Task: estimate the r2SCAN+rVV10 result for cubic magnesium mercury telluride (MgHg3Te4) (P-43m).
Answer: G-modulus 13 GPa and Young's modulus E 36 GPa

Task: estimate the r2SCANh result for YCoHfN3 (R3m).
Answer: formation enthalpy -1.38 eV/atom